Calculated properties

Y4TaN5 (I4) was studied in r2SCAN, with independent particles, where its imaginary part of the film's refractive index at 193 nm equals 1.24, its film refractive index at 193 nm equals 2.38 and its layer thickness d (OD = 3, λ = 193 nm) equals 84 nm.
Zn4In15GaO4N16 (P1) was studied in r2SCAN+rVV10 with the gap of HSE06, with independent particles, where its imaginary part of the film's refractive index at 193 nm equals 1.20.
Au2Pd5O8 (Immm) was studied in r2SCAN, with independent particles, where its imaginary part of the film's refractive index at 193 nm equals 1.51 and its film refractive index at 193 nm equals 1.93.
Hg2Mg2Te3I2 (P-3m1) was studied in r2SCAN+rVV10, with independent particles, where its imaginary part of the film's refractive index at 193 nm equals 1.92 and its film refractive index at 193 nm equals 1.92.
AlBiCl6 (R3) was studied in r2SCAN with the gap of HSE06, with independent particles, where its imaginary part of the film's refractive index at 193 nm equals 1.22 and its film refractive index at 193 nm equals 1.94.
Hf3CN (R3m) was studied in r2SCAN, with independent particles, where its imaginary part of the film's refractive index at 193 nm equals 1.67 and its film refractive index at 193 nm equals 2.19.
Na3Se4 (Pm) was studied in r2SCAN+rVV10 with the gap of HSE06, with independent particles, where its imaginary part of the film's refractive index at 193 nm equals 1.08 and its film refractive index at 193 nm equals 2.24.
Within r2SCAN+rVV10 with the gap of HSE06, with independent particles, In2TeO5 (P-1) is found to have an imaginary part of the film's refractive index at 193 nm of 1.02 and a film refractive index at 193 nm of 2.28.
NdCd3P3 (P63/mmc) was studied in r2SCAN with the gap of HSE06, with independent particles, where its imaginary part of the film's refractive index at 193 nm equals 2.38 and its film refractive index at 193 nm equals 1.39.
OsReB4 (Pmm2) was studied in r2SCAN, with independent particles, where its imaginary part of the film's refractive index at 193 nm equals 2.29, its film refractive index at 193 nm equals 2.29 and its layer thickness d (OD = 3, λ = 193 nm) equals 45 nm.
BaLa2S4 (I-42d) was studied in r2SCAN with the gap of HSE06, with independent particles, where its imaginary part of the film's refractive index at 193 nm equals 1.83 and its film refractive index at 193 nm equals 2.42.
Within r2SCAN with the gap of HSE06, with independent particles, Cd6Nd2S9 (P31m) is found to have an imaginary part of the film's refractive index at 193 nm of 1.33 and a film refractive index at 193 nm of 2.45.